| Compound | Space group | Case | Theory | Result |
|---|---|---|---|---|
| Pr2Fe2O3Se2 | I4/mmm, tetragonal | +1.5% biaxial strain in the (001) plane | PBEsol+DMFT | largest lasting moment of a d shell in the paramagnet 3.759 μB; largest instantaneous moment of a d shell 3.795 μB |
| Ta2CrFeRu2 | C2/m, monoclinic | +3% uniaxial strain along [100] | PBEsol+DMFT | largest lasting moment of a d shell in the paramagnet 0.990 μB; largest instantaneous moment of a d shell 2.094 μB; mass enhancement of the quasiparticles 1.565 |
| Fe2PtAlC | P4/mmm, tetragonal | on the lattice of Fe2NiAlC | PBEsol+DMFT | largest lasting moment of a d shell in the paramagnet 0.544 μB; largest instantaneous moment of a d shell 1.760 μB; mass enhancement of the quasiparticles 1.843 |
| TiNi4Pt | F-43m | at 10 GPa | PBEsol+DMFT | largest lasting moment of a d shell in the paramagnet 0.132 μB; largest instantaneous moment of a d shell 1.604 μB; mass enhancement of the quasiparticles 1.499 |
| ThCr2Si2-type BaPd2As2 | - | at 1.5 GPa | PBEsol+DMFT | largest lasting moment of a d shell in the paramagnet 0.022 μB; largest instantaneous moment of a d shell 0.707 μB; mass enhancement of the quasiparticles 1.022 |
| Ba2Mn3Sb2O2 | I4/mmm, tetragonal | - | PBEsol+DMFT | largest lasting moment of a d shell in the paramagnet 4.599 μB; largest instantaneous moment of a d shell 4.639 μB |
| CaRuO4 | I41/amd, tetragonal | -2% biaxial strain in the (001) plane | PBEsol+DMFT | largest lasting moment of a d shell in the paramagnet 1.243 μB; largest instantaneous moment of a d shell 1.937 μB |
| Mn2Co3Al | Cmmm, orthorhombic | +1% uniaxial strain along [001] | PBEsol+DMFT | largest lasting moment of a d shell in the paramagnet 3.152 μB; largest instantaneous moment of a d shell 3.397 μB |
| Fe14AlSn | Cmmm, orthorhombic | -2% biaxial strain in the (010) plane | PBEsol+DMFT | largest lasting moment of a d shell in the paramagnet 2.084 μB; largest instantaneous moment of a d shell 2.464 μB |
| OsPd8 | I4/mmm, tetragonal | - | PBEsol+DMFT | largest lasting moment of a d shell in the paramagnet 0.050 μB; largest instantaneous moment of a d shell 0.749 μB; mass enhancement of the quasiparticles 1.072 |
| WNi2 | I4/mmm | on the lattice of NbNi2 | PBEsol+DMFT | largest lasting moment of a d shell in the paramagnet 0.070 μB; largest instantaneous moment of a d shell 1.060 μB; mass enhancement of the quasiparticles 1.224 |
| Sr3MgFe2O9 | P-3m1, trigonal | on the lattice of Ba3MgFe2O9 | PBEsol+DMFT | largest lasting moment of a d shell in the paramagnet 2.949 μB; largest instantaneous moment of a d shell 3.207 μB |
| Mn4Co2PbSi | P-4m2, tetragonal | - | PBEsol+DMFT | largest lasting moment of a d shell in the paramagnet 3.062 μB; largest instantaneous moment of a d shell 3.319 μB |
| MnPd4Pt | C2/m, monoclinic | +3% biaxial strain in the (001) plane | PBEsol+DMFT | largest lasting moment of a d shell in the paramagnet 4.112 μB; largest instantaneous moment of a d shell 4.187 μB |
| Mn2Co3Zn | P-3m1, trigonal | - | PBEsol+DMFT | largest lasting moment of a d shell in the paramagnet 3.353 μB; largest instantaneous moment of a d shell 3.555 μB |
| Hf2Nb2WC5 | R3m, rhombohedral | - | PBEsol+DMFT | largest lasting moment of a d shell in the paramagnet 0.048 μB; largest instantaneous moment of a d shell 1.653 μB; mass enhancement of the quasiparticles 1.029 |